At the ωB97M-V//ωB97X-D3(BJ) level, the gas-phase dissociative ionization e⁻ + Ti(C5Me5)(OMe) → Ti(C5Me5)⁺ + OCH3 + 2 e⁻ (remark: not checked against measurements) shows a thermochemical threshold at 0 K of 10.05 eV.

According to optB88-vdW//rev-vdW-DF2, cyclo-CCH2CH2CH(O)CHCH2CH2CH_ads at the Rh(111) surface (remark: the same calculation in rev-vdW-DF2 missed its lab check) has a formation energy referenced to gas-phase H2O, CH4 and H2 of 7.04 eV.

According to DD-r²SCAN, S on the O site in m-HfO2 (most stable geometry for each charge state) (remark: not checked against measurements) has a (0/−1) defect level above the top of the valence band of 6.14 eV, a pressure coefficient of the energy separation from the VBM up to the (0/-1) level of 28 meV/GPa and a shift per unit pressure of the (0/-1) trap depth measured from the conduction band edge, EC − ET of -20 meV/GPa.

At the r²SCAN on r²SCAN+rVV10 geometries level, one Ar atom in amorphous silicon oxyfluoride (SiOF) whose F atomic fraction is 7% (represented by Si36F8O68) (at the migration bottleneck of one glass model, inside a ring with 7 Si and 7 O members, centred 2.01 Å from the nearest atom before gas insertion, tightest contact 2.72 Å from guest Ar to host O) (remark: not checked against measurements; the glass is a bond-switching model) shows an overall permeation barrier along the optimal minimum-energy path (MEP) through the glass, referenced to the isolated gas species of 1.02 eV and an energy barrier for diffusion along the easiest path through the glass (highest point minus lowest-energy site) of 1.10 eV.

At the RPBE//rev-vdW-DF2 level, adsorbed Mo(CO) on Si-terminated tetragonal MoSi2(112) (remark: the same calculation in rev-vdW-DF2 missed its lab check) shows a reaction energy to form it from solid molybdenum and gaseous CH4, H2O and H2 of 1.55 eV.

At the RPBE//rev-vdW-DF2 level, the (01-11) face of Ni2Al3 intermetallic (P-3m1) (outer planes as cut: Al/Al/Ni/Al at depths of 0.0/1.1/1.4/1.9 Å, axes: 4.0 × 4.0 × 4.9 Å) (remark: not checked against measurements) shows an E_vac − EF of 4.46 eV.

At the PBE0-D3(BJ)//ωB97X-D3(BJ) level, the gas-phase dissociative electron attachment e⁻ + GeMeI2 → GeMeI + I⁻ (remark: not checked against measurements) shows a thermochemical threshold at 0 K of -1.33 eV.

At the HSE06 on r²SCAN geometries level, an In atom (bonded to 5 O; 3.75 Å from the defect) at interstitial H (charge -1; as H on metal; nearest metals In at 1.8 Å, Ga at 2.7 Å, In at 2.9 Å, Ga at 3.3 Å and Ga at 3.7 Å) in a-In–Ga–Zn–O with cation ratio In:Ga:Zn = 2:2:1 (remark: such values missed their lab check, which had only other elements; a learned potential made the glass; usually not the lowest form at this charge; includes a lasting rearrangement of the glass) shows a QCC C_Q for In-115 of 150 MHz.

According to PBEsol ΔSCF on HSE06 geometries, a Si atom (bonded to 4 Si at 2.35 to 2.36 Å; 3.0 Å from the defect's centre; 6.5 Å into the Si from the interface) at interstitial H (charge +1; 7.6 Å into the Si from the interface) in a stack of Si(110) with an overlayer of SiO2 (remark: atoms' shifts narrowly missed their lab check; one small model of the interface; the frozen core made Si's shifts 12% too large in test molecules) has a ΔEB(Si 2p) referenced to the mean EB inside the Si without the defect of 0.36 eV, an initial-state contribution to the Si 2p core-level shift relative to the mean line position inside the defect-free Si of 0.36 eV and a final-state relaxation part of the Si 2p chemical shift vs. the average line inside defect-free silicon of 0.00 eV.

At the r²SCAN-D4/SMD//B3LYP-D4 with 12 explicit outer waters level, the solution-phase ionization [VO2F2]⁻ + H2O ⇄ [VO2F2(OH)]²⁻ + H⁺ (solvent: water) (remark: the same calculation in ωB97M-V/SMD missed its lab check; the method's mean absolute error on like measurements is 2.6 log units) shows a pKa value at 25 °C of 5.1.

According to HSE06-D3(BJ)//r²SCAN+rVV10, the reaction [C2H3O2]* + Ru(EtCp)2 → EtCp* + [C2H3O2]Ru(EtCp)* (Ru(EtCp)2 = bis(ethylcyclopentadienyl)ruthenium) at a full inhibitor layer of acetic acid (bound by AcOH + OH* → C2H3O2* + H2O; 5.7 per nm²) on OH-covered wurtzite CoO(0001) (5.7 bridging OH/nm²) as a model for the native oxide on Co (in-plane cell area 1.40 nm²) (remark: not checked against measurements; from a constrained structure, not a true saddle) has a transition-state energy referenced to the reactants at infinite separation of 4.53 eV and an activation energy from the adsorbed state of 5.17 eV.

According to TASK, an O vacancy with 2 N in place of 2 O beside it near the interface of amorphous SiO2 on amorphous InGaZnO4 (model 2) (2.3 Å into the amorphous InGaZnO4 from interface 1) (remark: one site in one model; a metastable level in HSE06; the glass itself may hold the carrier; includes a wider rearrangement of the stack; an unsure charge correction; its depth differs with its charge; the same calculation in HSE06 missed its lab check) has an E(+3/+2) − EV, with EV of amorphous InGaZnO4 of 1.64 eV.

At the LC-ωPBE-D3(BJ)/SMD//B3LYP-D4 level, the aqueous oxidation of the Si-Ge bond of SiF3-GeH3 (a cluster model of SiGe) by H2O2 (3 further explicit waters, etchant at 1 mol/L, multistep oxidation) (remark: this method missed its lab check; the change with temperature is unreliable; ωB97M-V's barriers for Ge and SiGe are far above those from measured etch rates) shows a log10(k_Eyring/s⁻¹) per bond at 80 °C with 1 mol/L etchant of -0.3.

According to ωB97M-V//ωB97X-D3(BJ), the gas-phase dissociative ionization e⁻ + TiCl2(NEtMe) → TiCl2 + NEtMe⁺ (rearranged) + 2 e⁻ (remark: not checked against measurements) has a thermochemical threshold at 0 K of 8.50 eV.

At the r²SCAN level, N on O's site in a stack of amorphous HfO2 and amorphous SiO2 between TiN(001) electrodes with 1.7 more O per nm² (2.0 Å from the electrode surface plane at interface 1 (a-HfO2), coordinated by 2 Hf + 1 Ti, 8.6×10¹³ cm⁻²) (remark: one site in one model; only its sign was checked against measurements) shows a shift of the metal/oxide barrier for electrons (positive toward higher effective work function) of 0.05 eV.

According to PBEsol, wz-AlN with a cation-site Lu concentration of 33.3% ((0001) film, equibiaxial strain +1%, one SQS realization, cell contents Al32Lu16N48) (remark: the same calculation in r2SCAN+rVV10 missed its lab check) has a kt2 (electromechanical coupling) of 22.1 %.